First-principles data

The reaction SiCl4 → SiCl3* + Cl* (dissociative adsorption) on bare amorphous InGaZnO4 (1.16 nm² cell) was studied in r2SCAN+rVV10 (remark: this method missed its lab check on barriers; one patch of a glass that a learned potential made), where its activation energy from the adsorbed state equals 0.23 eV, its transition state energy E$_{TS}$ referenced to the non-interacting reactants equals -0.83 eV, its reverse activation energy equals 2.17 eV and its overall energy barrier (largest rise from any state to a subsequent one) equals 0.23 eV.

Within DFT-r2SCAN, a vanadium substitutional on Ta in Ta$_{5}$N$_{6}$ in P6$_{3}$/mcm, #193 (lowest-energy inequivalent site) (remark: not checked against measurements; the ideal crystal is unstable in this method) is found to have a defect formation energy of dissolved V, chemical potentials fixed by bulk V and bulk Ta of -0.98 eV.

A vanadium substitutional on Si in β-SiC (3C polytype, charge -1, spin 1, about Td symmetry, nucleus: Si with 4 C at 1.88 to 1.89 Å, 4.35 Å from the atom with the most spin, mean of 6 alike) was studied in PBEsol on HSE06 geometries (remark: not a gapped ground state in this method; the isotropic part lacks core polarization), where its ²⁹Si isotropic hyperfine coupling constant equals -0.39 MHz and its anisotropic ²⁹Si hyperfine constant b (A∥ = a + 2b) equals -0.12 MHz.

Within PBEsol on r2SCAN geometries, vacancy-mediated Sc diffusion in NbC in Fm$\bar{3}$m, #225 (substituting for Nb, as a complex with a vacant Nb site) (remark: not checked against measurements; the ideal crystal is unstable in this method; activation energies built on it missed their lab check) is found to have a migration barrier in all three dimensions of 5.41 eV and an E$_{saddle}$,max (solute hops) − E$_{min}$ (solute–vacancy pair) of 4.56 eV.